First-principles data

compound  symmetry  system  functional  remark  result
amorphous InGaZnO4 of low density (4.75 g/cm³)  -  Ga atom (bonded to 4 O at 1.82 to 1.95 Å), defect-free, quenched sample 6  r2SCAN meta-GGA  such values missed their lab check; a learned potential made the glass  ⁷¹Ga C_Q -23.0 MHz; EFG asymmetry parameter η 0.27
one adsorbed Rh atom at a B-type step (triangular microfacet) of Rh(111) with an alternating Rh–Sn step edge  -  -  DFT (PBEsol)  the same calculation in r2SCAN+rVV10 missed its lab check on metal adatoms; the added element's arrangement is assumed; one such structure, met by chance  ΔE_ads relative to the free atom, after incorporation into or rearrangement of the surface -6.444 eV
the Σ5 (430)/(100)[001] asymmetric tilt grain boundary in diamond-cubic Ge  -  -  r2SCAN meta-GGA  not checked against measurements  excess energy of the grain boundary per unit area 0.351 J m-2; ΔV/A 0.10 Å
amorphous SiO2 with 4.1 OH per nm²  -  C atom (in a molecule with no bond to the surface; bonded to 3 C and Ru; one of 3 alike) of intact adsorbed (2,4-dimethylpentadienyl)(ethylcyclopentadienyl)ruthenium, coverage 0.69 per nm²  PBEsol ΔSCF on r2SCAN+rVV10 geometries  its lab check passed, but had no case like this; one small patch, and a learned potential made the glass; the surface is metastable, as it has a lower form  C 1s core-level binding energy (CLBE, from the surface's pre-adsorption vacuum level, aligned to one measured peak) 290.49 eV
H3PO4-assisted hydrolysis of the Si–N bond of SiF-NH at a corner of the Si4(NH)6 cage (silicon nitride cluster model, other corners H-terminated) in aqueous solution  -  extra explicit waters: 3, etchant: 1 M, mechanism: associative, path: alternative to the lowest found  ωB97M-V/C-PCM//B3LYP-D4  this method missed its lab check; ωB97M-V's Si-N barriers are far below those from measured etch rates  activation free energy at 25 °C (largest rise from the reactants or any earlier minimum) 33.7 kJ mol⁻¹
molybdenum disilicide  I4/mmm  vacancy-mediated migration of Na, substitutional on the Si site, paired with V_Si  PBEsol on r2SCAN geometries  not checked against measurements; may not be converged with the cell's size  binding energy of the solute–vacancy pair (positive values mean binding) -0.01 eV
wurtzite GaN  P63mc  Mn on Ga's site, charge 0, spin 2, about C3v symmetry, nucleus: Ga with 4 N at 1.94 to 1.97 Å, 3.17 Å from the atom with the most spin, mean of 3 alike  HSE06 hybrid DFT  the isotropic part lacks core polarization  smallest-magnitude principal value of the ⁶⁹Ga hyperfine tensor 16.8 MHz; middle principal value of A(⁶⁹Ga) by magnitude 17.1 MHz; ⁶⁹Ga A-tensor eigenvalue of largest magnitude 20.4 MHz
baddeleyite-type hafnium oxide  -  F interstitial, total spin moment of 1 μB in the 0 charge state and 0 μB in the -1 charge state, with a metastable structure in the 0 charge state  HSE06 hybrid DFT  such values missed their lab check  ħΩ (charge 0, 0/-1 configuration coordinate) 29 meV; Franck–Condon shift dFC in charge state -1, from the geometry of charge state 0 1.67 eV; Huang–Rhys factor S for relaxation in charge state -1 from the geometry of charge state 0 47; ħΩ (charge -1, 0/-1 configuration coordinate) 32 meV; full width at half maximum of the emission band at 0 K for electron capture at charge 0 0.62 eV